Q: What does AM05 give for Sr2CdO3 (I4/mmm)?
A: The C33 is 177.3 GPa, the C44 is 51.15 GPa, the Voigt-Reuss-Hill Poisson ratio ν_VRH is 0.261, the polycrystalline longitudinal elastic wave velocity vl is 5.290 km/s, the polycrystalline transverse sound velocity is 3.009 km/s and the elastic Debye temperature θD is 397.3 K.

Task: estimate the DFT-PBEsol result for tetragonal La3Hg2 (#139).
Answer: C33 52.91 GPa, C44 27.18 GPa, Voigt-Reuss-Hill Poisson ratio ν_VRH 0.283, polycrystalline longitudinal elastic wave velocity vl 2.607 km/s, polycrystalline transverse sound velocity 1.435 km/s and elastic Debye temperature θD 155.3 K

Q: What does DFT-PBEsol give for VHfNbC3 (P-3m1)?
A: The C33 is 524.7 GPa, the C44 is 231.8 GPa, the Voigt-Reuss-Hill Poisson ratio ν_VRH is 0.214, the polycrystalline longitudinal elastic wave velocity vl is 7.803 km/s, the polycrystalline transverse sound velocity is 4.708 km/s and the elastic Debye temperature θD is 704.8 K.

Q: What does DFT-PBEsol give for trigonal Sc2AuCuGe2 (#156)?
A: The C33 is 172.7 GPa, the C44 is 71.11 GPa, the orientationally averaged unscreened plasma frequency is 1.613 eV, the intraband plasma frequency ωp (E ∥ ab) is 1.830 eV, the orientation-averaged ρλ product is 74.88 10⁻¹⁶ Ω m² and the bulk resistivity × MFP, basal plane is 61.76 10⁻¹⁶ Ω m².

Q: What does DFT-PBEsol give for tetragonal Ta2WMo3 (#123)?
A: The C33 is 457.0 GPa, the C44 is 100.1 GPa, the orientationally averaged unscreened plasma frequency is 7.245 eV, the intraband plasma frequency ωp (E ∥ ab) is 7.340 eV, the c-axis Drude plasma frequency is 7.053 eV and the orientation-averaged ρλ product is 8.095 10⁻¹⁶ Ω m².

Task: estimate the DFT-r2SCAN result for rhombohedral BaYB2O6 (#148).
Answer: C33 75.51 GPa, C44 23.97 GPa, Voigt-Reuss-Hill Poisson ratio ν_VRH 0.343, polycrystalline longitudinal elastic wave velocity vl 5.348 km/s, polycrystalline transverse sound velocity 2.617 km/s and elastic Debye temperature θD 360.1 K

Task: estimate the DFT-PBEsol result for tetragonal RuRh2Ga3 (#123).
Answer: C33 346.2 GPa, C44 93.90 GPa, orientationally averaged unscreened plasma frequency 4.781 eV, intraband plasma frequency ωp (E ∥ ab) 4.843 eV, c-axis Drude plasma frequency 4.654 eV and orientation-averaged ρλ product 15.80 10⁻¹⁶ Ω m²

Q: What does DFT-PBEsol give for ScSnO2 (R-3m)?
A: The C33 is 315.2 GPa, the C44 is 27.99 GPa, the orientationally averaged unscreened plasma frequency is 5.791 eV, the intraband plasma frequency ωp (E ∥ ab) is 7.038 eV, the c-axis Drude plasma frequency is 1.244 eV and the orientation-averaged ρλ product is 18.91 10⁻¹⁶ Ω m².

Task: estimate the DFT-PBEsol result for tetragonal Pt2SSe (#115).
Answer: C33 296.7 GPa, C44 22.03 GPa, Voigt-Reuss-Hill Poisson ratio ν_VRH 0.403, polycrystalline longitudinal elastic wave velocity vl 4.016 km/s, polycrystalline transverse sound velocity 1.618 km/s and elastic Debye temperature θD 201.8 K

Q: What does DFT-PBEsol give for rhombohedral barium metatitanate (#160)?
A: The C33 is 253.1 GPa, the C44 is 45.31 GPa, the Voigt-Reuss-Hill Poisson ratio ν_VRH is 0.292, the polycrystalline longitudinal elastic wave velocity vl is 5.790 km/s, the polycrystalline transverse sound velocity is 3.136 km/s and the elastic Debye temperature θD is 446.7 K.
Measurements on BaTiO3 (P4mm) find a Poisson's ratio of 0.31 (ceramic, density 5.5 g/cm3), a longitudinal speed of sound of 5.65 km/s (density 5.5 g/cm3) and a transverse speed of sound of 3.16 km/s (ceramic, poled, 90° cut to poling axis).

Q: What does DFT-PBEsol give for Cu4TiTe4 (I-42m)?
A: The C33 is 99.92 GPa, the C44 is 33.45 GPa, the Voigt-Reuss-Hill Poisson ratio ν_VRH is 0.302, the polycrystalline longitudinal elastic wave velocity vl is 3.960 km/s, the polycrystalline transverse sound velocity is 2.108 km/s and the elastic Debye temperature θD is 246.8 K.

Task: estimate the DFT-PBEsol result for tetragonal IrCu8 (#139).
Answer: C33 227.6 GPa, C44 98.48 GPa, Voigt-Reuss-Hill Poisson ratio ν_VRH 0.353, polycrystalline longitudinal elastic wave velocity vl 4.928 km/s, polycrystalline transverse sound velocity 2.347 km/s and elastic Debye temperature θD 346.4 K

Task: estimate the DFT (LDA) result for hexagonal potassium lanthanum sulfide (KLaS2) (#194).
Answer: C33 65.28 GPa, C44 22.57 GPa, Voigt-Reuss-Hill Poisson ratio ν_VRH 0.265, polycrystalline longitudinal elastic wave velocity vl 4.589 km/s, polycrystalline transverse sound velocity 2.595 km/s and elastic Debye temperature θD 285.5 K

Task: estimate the DFT-PBEsol result for tetragonal Ta8Hg (#139).
Answer: C33 276.7 GPa, C44 92.58 GPa and Voigt-Reuss-Hill Poisson ratio ν_VRH 0.396

Q: What does DFT-PBEsol give for HgZn7S7Se (P3m1)?
A: The C33 is 140.3 GPa, the C44 is 24.83 GPa, the Voigt-Reuss-Hill Poisson ratio ν_VRH is 0.320, the polycrystalline longitudinal elastic wave velocity vl is 4.792 km/s, the polycrystalline transverse sound velocity is 2.465 km/s and the elastic Debye temperature θD is 301.6 K.

Task: estimate the DFT-PBEsol result for tetragonal VNbRh6 (#123).
Answer: C33 447.3 GPa, C44 209.1 GPa, Voigt-Reuss-Hill Poisson ratio ν_VRH 0.252, polycrystalline longitudinal elastic wave velocity vl 6.660 km/s, polycrystalline transverse sound velocity 3.834 km/s and elastic Debye temperature θD 529.2 K

Q: What does DFT-HSE06 give for RuPdNi2Si2 (P4mm)?
A: The C33 is 364.1 GPa, the C44 is 103.8 GPa and the Voigt-Reuss-Hill Poisson ratio ν_VRH is 0.361.

Q: What does DFT-PBEsol give for Ca2Rh (I4/mcm)?
A: The C33 is 86.47 GPa, the C44 is 15.48 GPa, the orientationally averaged unscreened plasma frequency is 4.338 eV, the intraband plasma frequency ωp (E ∥ ab) is 3.929 eV, the c-axis Drude plasma frequency is 5.060 eV and the orientation-averaged ρλ product is 15.10 10⁻¹⁶ Ω m².

Q: What does DFT-PBEsol give for hexagonal Mo3GaC2 (#194)?
A: The C33 is 359.0 GPa, the C44 is 128.1 GPa, the Voigt-Reuss-Hill Poisson ratio ν_VRH is 0.292, the polycrystalline longitudinal elastic wave velocity vl is 6.714 km/s, the polycrystalline transverse sound velocity is 3.639 km/s and the elastic Debye temperature θD is 525.8 K.

Task: estimate the DFT-PBEsol result for tetragonal NbWC (#129).
Answer: C33 547.9 GPa, C44 133.9 GPa, orientationally averaged unscreened plasma frequency 6.376 eV, intraband plasma frequency ωp (E ∥ ab) 6.340 eV, c-axis Drude plasma frequency 6.448 eV and orientation-averaged ρλ product 8.332 10⁻¹⁶ Ω m²

Task: estimate the rev-vdW-DF2 result for tetragonal Sn3Ge2C (#119).
Answer: C33 86.71 GPa, C44 38.32 GPa, Voigt-Reuss-Hill Poisson ratio ν_VRH 0.261, empirically estimated Vickers hardness 4.755 GPa, polycrystalline longitudinal elastic wave velocity vl 4.167 km/s and polycrystalline transverse sound velocity 2.371 km/s

Task: estimate the DFT-PBEsol result for ScZrBi (P4/nmm).
Answer: C33 158.0 GPa, C44 27.38 GPa and Voigt-Reuss-Hill Poisson ratio ν_VRH 0.344

Task: estimate the DFT-HSE06 result for BaFe2O6 (P-31m) (remark: not the ground state).
Answer: C33 148.3 GPa, C44 36.41 GPa, maximum zone-centre vibrational frequency of the computational cell 687.5 cm-1, largest local spin magnetic moment μ_spin 2.689 μ_B, Voigt-Reuss-Hill Poisson ratio ν_VRH 0.308 and polycrystalline longitudinal elastic wave velocity vl 5.911 km/s

Task: estimate the DFT-HSE06 result for Pd3Se2 (R32).
Answer: C33 152.4 GPa, C44 39.70 GPa, Voigt-Reuss-Hill Poisson ratio ν_VRH 0.337, polycrystalline longitudinal elastic wave velocity vl 4.079 km/s, polycrystalline transverse sound velocity 2.022 km/s and elastic Debye temperature θD 254.1 K

Q: What does DFT-PBEsol give for trigonal Sc4In2CN (#164)?
A: The C33 is 196.6 GPa, the C44 is 55.76 GPa, the Voigt-Reuss-Hill Poisson ratio ν_VRH is 0.231, the polycrystalline longitudinal elastic wave velocity vl is 5.976 km/s, the polycrystalline transverse sound velocity is 3.534 km/s and the elastic Debye temperature θD is 450.2 K.

Q: What does DFT-PBEsol give for trigonal CsSrGaCl6 (#149)?
A: The C33 is 14.06 GPa, the C44 is 5.94 GPa, the Voigt-Reuss-Hill Poisson ratio ν_VRH is 0.351, the polycrystalline longitudinal elastic wave velocity vl is 2.757 km/s, the polycrystalline transverse sound velocity is 1.322 km/s and the elastic Debye temperature θD is 136.2 K.

Q: What does DFT-PBEsol give for hexagonal HfZrCSe (#186)?
A: The C33 is 318.7 GPa, the C44 is 144.5 GPa, the Voigt-Reuss-Hill Poisson ratio ν_VRH is 0.217, the polycrystalline longitudinal elastic wave velocity vl is 5.859 km/s, the polycrystalline transverse sound velocity is 3.523 km/s and the elastic Debye temperature θD is 463.1 K.

Task: estimate the DFT-PBEsol result for CsCaSbCl6 (P312).
Answer: C33 12.45 GPa, C44 5.62 GPa, Voigt-Reuss-Hill Poisson ratio ν_VRH 0.348, polycrystalline longitudinal elastic wave velocity vl 2.679 km/s, polycrystalline transverse sound velocity 1.292 km/s and elastic Debye temperature θD 131.2 K

Q: What does DFT-PBEsol give for Ta4AuC2As (P-6m2)?
A: The C33 is 382.8 GPa, the C44 is 132.3 GPa, the Voigt-Reuss-Hill Poisson ratio ν_VRH is 0.289, the polycrystalline longitudinal elastic wave velocity vl is 5.116 km/s, the polycrystalline transverse sound velocity is 2.787 km/s and the elastic Debye temperature θD is 381.9 K.

Q: What does DFT-HSE06 give for tetragonal YGaGe2 (#123)?
A: The C33 is 121.3 GPa, the C44 is 41.55 GPa, the Voigt-Reuss-Hill Poisson ratio ν_VRH is 0.298, the polycrystalline longitudinal elastic wave velocity vl is 4.391 km/s, the polycrystalline transverse sound velocity is 2.355 km/s and the elastic Debye temperature θD is 290.1 K.

Q: What does DFT-PBEsol give for CsGeSbI6 (P312)?
A: The C33 is 10.19 GPa, the C44 is 3.94 GPa, the Voigt-Reuss-Hill Poisson ratio ν_VRH is 0.344, the polycrystalline longitudinal elastic wave velocity vl is 1.872 km/s, the polycrystalline transverse sound velocity is 0.913 km/s and the elastic Debye temperature θD is 83.75 K.

Task: estimate the DFT-HSE06 result for ScRu2GeP (I4mm).
Answer: C33 300.8 GPa, C44 64.96 GPa, Voigt-Reuss-Hill Poisson ratio ν_VRH 0.298, polycrystalline longitudinal elastic wave velocity vl 6.350 km/s, polycrystalline transverse sound velocity 3.407 km/s and elastic Debye temperature θD 454.0 K